Computed values

| formula | symmetry | functional | remark | result |
|---|---|---|---|---|
| orthorhombic YZrAg | No. 63 | r2SCAN | metallic, and in good metals electrons carry most of the heat | bulk over shear modulus 2.25; longitudinal sound speed 4.26 km/s; transverse sound speed 2.25 km/s; mean sound speed 2.51 km/s; Debye temperature 260 K; minimum lattice thermal conductivity 0.59 W/(m K) |
| Hf2AuSi2 | P4/mbm | r2SCAN | - | nearest neighbours (Si–Si) 2.32 Å; nearest neighbours (Au–Si) 2.62 Å; nearest neighbours (Hf–Si) 2.69 Å |
| monoclinic V$_6$C$_5$ | No. 12 | r2SCAN | - | reflectance (450 nm) 47 %; reflectance (550 nm) 52 %; reflectance (633 nm) 56 %; reflectance (650 nm) 56 % |
| tetragonal Sc$_2$Cu$_2$Sn | No. 127 | r2SCAN | - | states at Fermi level with spin-orbit coupling 0.41 per eV per atom |